Relaxed structures from a DFT study of these cases:
- an O vacancy with added H and F near the interface of orthorhombic Hf0.5Zr0.5O2(100) on amorphous SiO2
- an O vacancy near the interface of orthorhombic Hf0.5Zr0.5O2(100) on amorphous SiO2

They can include metastable forms and reference structures, such as a clean host or a free molecule. Learned potentials proposed many of the starting structures, and made any amorphous part.

A periodic cell (FHHf25O173Si37Zr25, charge -1, net moment 1 μB), relaxed in HSE06:
262
Lattice="11.3069 0 0 0.0483 11.343 0 0 0 25.8547" pbc="T T T"
O 9.684 7.96 0.016
O 11.204 10.225 0.042
O 6.741 1.033 0.169
O 2.88 5.979 0.165
O 4.947 7.625 0.245
O 7.261 8.826 0.249
O 9.312 1.857 0.269
O 0.342 6.76 0.323
O 4.904 4.117 0.391
O 2.449 10.905 0.382
Zr 2.403 1.808 0.966
Zr 9.11 4.1 0.951
Hf 1.093 4.954 0.972
Hf 3.551 9.285 1.095
Zr 11.286 8.571 1.208
Zr 4.642 5.811 1.308
Zr 6.829 10.664 1.294
Hf 10.455 0.577 1.436
Hf 5.904 2.758 1.355
Hf 8.218 7.375 1.402
O 8.786 10.725 1.737
O 4.232 1.597 1.782
O 10.904 3.681 1.834
O 6.586 6.181 1.862
O 1.848 8.434 1.886
O 7.678 3.302 2.417
O 2.003 3.378 2.437
O 5.308 10.064 2.414
O 0.923 1.064 2.453
O 3.18 5.555 2.643
O 8.881 5.589 2.575
O 9.893 7.908 2.559
O 6.461 1.001 2.732
O 4.136 7.894 2.673
O 11.016 10.208 2.686
O 0.69 6.126 2.929
O 7.471 8.678 2.944
O 5.281 4.034 2.979
O 3.006 10.714 3.016
O 9.783 1.606 3.091
Zr 4.589 0.482 3.625
Zr 0.246 2.823 3.619
Zr 2.406 7.299 3.627
Zr 7.048 5.104 3.65
Zr 9.255 9.673 3.728
Hf 7.941 1.789 4.012
Hf 3.422 4.056 4.017
Hf 10.29 6.282 4.02
Hf 5.636 8.571 3.977
Hf 1.248 10.851 3.986
O 3.5 1.963 4.454
O 10.335 4.225 4.5
O 5.825 6.517 4.457
O 1.245 8.766 4.496
O 8.086 11.085 4.504
O 0.504 1.258 5.019
O 7.292 3.539 5.044
O 9.558 8.076 5.042
O 5.04 10.322 5.035
O 2.739 5.788 5.094
O 1.677 3.521 5.213
O 8.46 5.81 5.197
O 6.184 1.269 5.313
O 3.946 8.05 5.283
O 10.716 10.355 5.265
O 6.961 8.816 5.641
O 9.162 2.005 5.732
O 4.69 4.245 5.689
O 0.166 6.508 5.724
O 2.458 11.056 5.706
Zr 2.304 1.771 6.285
Zr 9.096 4.065 6.285
Zr 4.552 6.319 6.3
Zr 0.055 8.615 6.285
Zr 6.835 10.869 6.287
Hf 10.35 0.613 6.606
Hf 1.348 5.099 6.641
Hf 8.107 7.424 6.587
Hf 5.87 2.854 6.651
Hf 3.603 9.635 6.65
O 10.93 3.941 7.125
O 6.401 6.259 7.106
O 1.879 8.498 7.137
O 8.673 10.803 7.117
O 4.134 1.758 7.173
O 0.811 1.134 7.591
O 3.119 5.635 7.638
O 9.88 7.948 7.616
O 7.637 3.417 7.712
O 5.38 10.221 7.654
O 8.736 5.686 7.785
O 11.024 10.227 7.849
O 6.51 1.16 7.949
O 1.98 3.366 7.888
O 4.209 7.972 7.923
O 7.484 8.587 8.288
O 3.039 10.869 8.326
O 9.761 1.689 8.399
O 5.268 3.969 8.375
O 0.742 6.149 8.401
Zr 4.745 0.614 8.942
Zr 0.163 2.858 8.927
Zr 6.945 5.207 8.909
Zr 9.19 9.765 8.879
Zr 2.416 7.358 8.958
Hf 10.146 6.358 9.168
Hf 1.209 10.875 9.17
Hf 3.457 3.977 9.272
Hf 5.687 8.681 9.284
Hf 7.956 1.928 9.37
O 10.191 4.245 9.698
O 5.698 6.611 9.672
O 1.36 8.922 9.65
O 8.167 11.242 9.842
O 3.526 1.962 9.914
O 0.59 1.221 10.145
O 2.893 5.7 10.167
O 9.484 8.143 10.156
O 5.075 10.433 10.265
O 7.333 3.702 10.426
O 8.313 5.977 10.36
O 10.702 10.326 10.442
O 6.171 1.458 10.605
O 1.568 3.557 10.557
O 3.84 8.158 10.63
H 1.444 7.029 10.842
O 6.971 8.946 10.934
O 4.706 4.245 11.028
Zr 0.055 8.316 11.135
O 2.393 10.95 11.125
O 9.184 2.199 11.155
O 10.742 6.188 11.196
Zr 4.508 6.353 11.427
Zr 2.233 1.61 11.496
Zr 9.121 4.356 11.49
Zr 6.759 10.979 11.623
Hf 10.115 0.439 11.745
Hf 1.193 5.308 11.74
Hf 8.26 7.598 11.839
Hf 5.989 3.085 12.1
O 6.405 6.392 12.173
Hf 3.505 9.59 12.24
F 1.737 8.545 12.397
O 10.882 3.988 12.539
O 8.447 11.126 12.451
O 0.432 1.568 12.596
O 2.952 5.979 12.727
O 9.915 8.48 12.753
O 3.562 1.191 12.955
O 8.806 5.921 13.031
O 5.169 10.5 13.07
O 6.168 1.333 13.151
O 1.969 3.42 13.225
O 7.529 3.89 13.224
O 4.647 7.803 13.164
Si 0.384 2.932 13.418
O 10.789 10.833 13.372
O 7.298 8.348 13.503
O 4.637 3.58 13.594
Si 6.125 7.291 13.562
O 0.776 5.976 13.658
Si 4.843 0.627 13.772
Si 10.321 9.459 14.011
O 2.783 9.949 14.105
Si 7.844 5.231 14.153
Si 2.247 6.232 14.226
Si 3.236 3.639 14.338
O 6.52 6.1 14.633
O 0.325 8.842 14.73
O 11.174 2.728 14.885
O 2.9 5.025 15.088
O 2.516 7.543 15.095
Si 1.893 9.043 15.089
O 9.173 9.535 15.165
O 4.784 0.77 15.399
O 2.913 2.496 15.45
O 8.702 5.029 15.512
O 0.405 0.33 16.023
Si 11.114 1.801 16.197
Si 4.122 1.93 16.349
O 9.601 7.343 16.53
O 9.544 1.654 16.56
O 5.091 3.228 16.565
O 1.832 9.595 16.635
Si 9.263 8.924 16.653
Si 9.433 5.763 16.763
O 10.815 4.981 17.083
Si 0.597 10.503 17.144
O 0.579 2.626 17.354
O 7.519 3.087 17.36
O 10.504 9.692 17.388
O 7.847 9.115 17.482
O 3.672 1.471 17.846
Si 8.731 2.171 17.848
Si 6.066 3.606 17.79
Si 11.103 3.791 18.152
O 6.125 5.173 18.216
O 8.657 5.566 18.154
O 0.922 11.288 18.528
O 8.133 0.908 18.645
O 9.758 3.069 18.732
Si 7.117 8.9 18.933
O 5.575 2.745 19.066
Si 7.376 5.812 19.064
O 5.494 9.015 19.186
Si 4.247 1.865 19.326
O 0.677 4.305 19.375
O 7.371 7.38 19.381
O 1.285 6.872 19.702
O 7.784 9.98 19.937
Si 8.475 0.067 19.974
Si 0.339 10.915 19.984
O 4.665 0.522 20.097
O 0.561 9.338 20.092
O 10.092 11.215 20.092
O 3.307 2.67 20.389
Si 1.175 5.415 20.398
O 3.096 8.69 20.399
O 7.494 5.049 20.476
Si 1.561 8.205 20.581
Si 4.7 8.767 20.601
O 2.645 5.09 20.945
O 0.996 0.401 21.158
O 8.028 0.935 21.238
O 5.092 4.349 21.249
Si 3.577 3.894 21.449
O 5.198 7.431 21.37
Si 4.681 0.155 21.679
Si 6.594 4.61 21.738
O 0.195 5.505 21.686
O 5.061 9.931 21.668
O 1.089 7.916 22.105
O 7.227 3.252 22.312
O 3.273 0.416 22.368
Si 7.254 1.652 22.424
O 5.764 1.04 22.483
Si 1.701 0.626 22.578
O 6.508 5.771 22.864
Si 0.465 6.607 22.85
Si 5.465 7.014 22.914
O 3.358 3.639 23.037
O 1.388 2.101 23.163
O 4.093 6.659 23.666
O 10.411 6.755 23.696
O 1.251 10.889 23.686
O 8.075 1.354 23.787
O 6.154 8.222 23.761
O 1.626 6.201 23.873
Si 2.495 2.822 24.149
Si 2.837 6.929 24.687
O 3.296 1.709 24.977
O 2.676 8.455 25.177
Si 7.929 1.871 25.289
Si 10.194 6.421 25.287
Si 5.87 8.661 25.273
Si 1.145 11.067 25.273
O 1.862 3.554 25.502
O 10.684 4.78 25.537
O 7.445 3.373 25.639
O 5.204 10.082 25.662
O 0.586 1.188 25.784
O 8.644 5.873 25.822

A periodic cell (FHHf25O173Si37Zr25, charge -2), relaxed in HSE06:
262
Lattice="11.3069 0 0 0.0483 11.343 0 0 0 25.8547" pbc="T T T"
O 9.683 7.952 0.015
O 11.205 10.212 0.037
O 6.74 1.022 0.161
O 2.881 5.972 0.159
O 4.947 7.612 0.24
O 7.26 8.821 0.243
O 9.312 1.847 0.261
O 0.346 6.756 0.317
O 4.905 4.114 0.384
O 2.447 10.901 0.38
Zr 2.396 1.802 0.971
Zr 9.106 4.096 0.956
Hf 1.094 4.952 0.987
Hf 3.549 9.289 1.114
Zr 11.283 8.562 1.214
Zr 4.638 5.803 1.313
Zr 6.827 10.657 1.299
Hf 10.451 0.569 1.437
Hf 5.899 2.752 1.353
Hf 8.213 7.368 1.402
O 8.784 10.718 1.726
O 4.228 1.589 1.772
O 10.902 3.67 1.827
O 6.582 6.176 1.859
O 1.845 8.427 1.883
O 0.922 1.051 2.447
O 7.672 3.294 2.412
O 1.998 3.366 2.427
O 5.301 10.052 2.41
O 3.166 5.542 2.634
O 8.877 5.582 2.565
O 9.885 7.901 2.556
O 6.453 0.993 2.723
O 4.131 7.88 2.67
O 11.008 10.2 2.682
O 0.682 6.118 2.919
O 7.461 8.675 2.932
O 5.276 4.03 2.968
O 3 10.696 3.004
O 9.776 1.596 3.083
Zr 4.589 0.47 3.63
Zr 0.241 2.808 3.62
Zr 2.404 7.292 3.636
Zr 7.041 5.106 3.657
Zr 9.246 9.665 3.733
Hf 7.933 1.782 4.015
Hf 3.428 4.044 4.019
Hf 10.286 6.275 4.026
Hf 5.629 8.562 3.986
Hf 1.243 10.833 3.99
O 3.501 1.947 4.439
O 10.334 4.219 4.485
O 5.817 6.516 4.455
O 1.225 8.749 4.492
O 8.071 11.075 4.488
O 0.496 1.242 5.01
O 7.287 3.537 5.04
O 9.546 8.068 5.034
O 5.028 10.314 5.034
O 2.734 5.775 5.085
O 1.683 3.486 5.187
O 8.453 5.807 5.177
O 6.18 1.266 5.301
O 3.916 8.045 5.275
O 10.701 10.351 5.262
O 6.951 8.813 5.631
O 9.143 1.989 5.725
O 4.684 4.24 5.682
O 0.152 6.487 5.728
O 2.443 11.027 5.698
Zr 2.307 1.738 6.293
Zr 9.088 4.066 6.29
Zr 4.521 6.331 6.338
Zr 11.328 8.615 6.293
Zr 6.819 10.867 6.29
Hf 10.339 0.615 6.613
Hf 1.342 5.04 6.605
Hf 8.087 7.414 6.593
Hf 5.867 2.859 6.652
Hf 3.59 9.609 6.685
O 4.146 1.751 7.141
O 10.925 3.843 7.07
O 6.391 6.245 7.1
O 8.665 10.793 7.1
O 1.825 8.478 7.169
O 0.799 1.127 7.582
O 3.097 5.603 7.63
O 9.848 7.954 7.599
O 5.365 10.225 7.644
O 7.64 3.413 7.714
O 8.746 5.681 7.76
O 6.51 1.164 7.939
O 1.996 3.327 7.867
O 4.197 7.964 7.904
O 11.026 10.216 7.858
O 7.459 8.58 8.282
O 3.03 10.914 8.3
O 9.757 1.669 8.407
O 5.268 3.968 8.371
O 0.708 5.908 8.371
Zr 4.741 0.629 8.935
Zr 0.165 2.875 8.917
Zr 6.962 5.214 8.908
Zr 9.167 9.763 8.875
Zr 2.167 7.297 8.974
Hf 10.189 6.382 9.185
Hf 1.207 10.906 9.178
Hf 3.449 4.013 9.264
Hf 5.643 8.663 9.288
Hf 7.956 1.932 9.373
O 10.169 4.226 9.691
O 5.7 6.593 9.675
O 1.546 9.052 9.793
O 8.136 11.24 9.817
O 3.526 1.986 9.891
O 0.603 1.254 10.151
O 2.884 5.728 10.181
O 9.472 8.173 10.165
O 5.086 10.45 10.235
O 7.331 3.714 10.431
O 8.324 5.991 10.355
O 10.702 10.361 10.42
O 1.568 3.588 10.548
O 6.168 1.47 10.605
O 3.92 8.183 10.706
H 1.449 7.044 10.882
O 6.964 8.948 10.934
O 4.688 4.24 11.032
Zr 0.084 8.347 11.049
O 9.175 2.194 11.162
O 10.745 6.184 11.2
O 2.441 11.028 11.181
Zr 4.508 6.37 11.444
Zr 2.26 1.666 11.498
Zr 9.129 4.368 11.48
Zr 6.759 10.972 11.6
Hf 10.132 0.452 11.749
Hf 1.187 5.328 11.761
Hf 8.274 7.614 11.838
Hf 5.992 3.096 12.094
O 6.412 6.399 12.183
Hf 3.479 9.593 12.239
F 1.709 8.565 12.433
O 8.458 11.107 12.416
O 10.883 3.99 12.543
O 0.454 1.579 12.608
O 2.943 6.005 12.744
O 9.946 8.484 12.738
O 3.599 1.291 12.97
O 8.821 5.933 13.03
O 5.143 10.531 13.044
O 6.198 1.346 13.157
O 1.982 3.445 13.227
O 7.544 3.897 13.222
O 4.654 7.79 13.231
Si 0.398 2.946 13.419
O 10.783 10.854 13.39
O 7.311 8.357 13.507
O 4.669 3.633 13.614
Si 6.141 7.295 13.576
O 0.774 5.96 13.699
Si 4.859 0.655 13.759
Si 10.33 9.46 13.996
Si 7.864 5.236 14.147
O 2.789 9.96 14.134
Si 2.247 6.241 14.246
Si 3.257 3.661 14.336
O 6.557 6.107 14.65
O 0.322 8.866 14.759
O 11.196 2.747 14.892
O 2.915 5.037 15.104
O 2.502 7.548 15.128
Si 1.895 9.053 15.104
O 9.173 9.529 15.152
O 4.798 0.78 15.395
O 2.928 2.515 15.45
O 8.73 5.024 15.508
O 0.414 0.341 16.024
Si 11.131 1.813 16.193
Si 4.134 1.937 16.34
O 9.609 7.346 16.541
O 9.56 1.67 16.558
O 5.106 3.231 16.571
Si 9.263 8.928 16.639
O 1.829 9.602 16.659
Si 9.445 5.765 16.759
O 10.829 4.991 17.098
Si 0.589 10.511 17.143
O 0.594 2.632 17.359
O 7.532 3.09 17.374
O 10.49 9.708 17.388
O 7.844 9.115 17.471
O 3.68 1.478 17.841
Si 8.749 2.175 17.85
Si 6.077 3.606 17.795
Si 11.118 3.794 18.156
O 6.13 5.173 18.224
O 8.662 5.564 18.15
O 0.896 11.307 18.53
O 8.161 0.904 18.64
O 9.773 3.071 18.74
Si 7.118 8.899 18.921
O 5.585 2.743 19.071
Si 7.385 5.814 19.062
O 5.494 9.008 19.18
Si 4.252 1.867 19.321
O 0.691 4.302 19.383
O 7.38 7.382 19.376
O 1.295 6.87 19.703
O 7.776 9.982 19.928
Si 8.476 0.063 19.975
Si 0.336 10.915 19.987
O 4.661 0.521 20.091
O 0.575 9.34 20.077
O 10.087 11.194 20.127
O 3.315 2.674 20.387
Si 1.184 5.416 20.403
O 3.103 8.688 20.407
O 7.503 5.055 20.478
Si 1.566 8.205 20.58
Si 4.708 8.765 20.599
O 2.654 5.092 20.952
O 0.998 0.399 21.159
O 8.015 0.938 21.228
O 5.098 4.351 21.25
O 5.207 7.431 21.368
Si 3.584 3.893 21.454
Si 4.681 0.156 21.673
Si 6.6 4.614 21.739
O 0.199 5.508 21.685
O 5.072 9.934 21.66
O 1.078 7.923 22.1
O 7.232 3.255 22.309
O 3.273 0.406 22.362
Si 7.25 1.655 22.422
O 5.757 1.049 22.476
Si 1.701 0.624 22.58
O 6.513 5.775 22.864
Si 0.465 6.611 22.852
Si 5.466 7.015 22.916
O 3.363 3.632 23.038
O 1.391 2.103 23.157
O 4.093 6.655 23.659
O 10.41 6.752 23.695
O 1.25 10.887 23.684
O 8.072 1.35 23.782
O 6.149 8.226 23.759
O 1.633 6.207 23.864
Si 2.496 2.819 24.154
Si 2.84 6.93 24.69
O 3.293 1.7 24.971
O 2.681 8.456 25.173
Si 7.927 1.863 25.288
Si 10.195 6.415 25.289
Si 5.864 8.656 25.278
Si 1.143 11.059 25.275
O 1.861 3.551 25.5
O 10.684 4.777 25.539
O 7.444 3.365 25.632
O 5.198 10.077 25.665
O 0.581 1.181 25.778
O 8.641 5.867 25.816
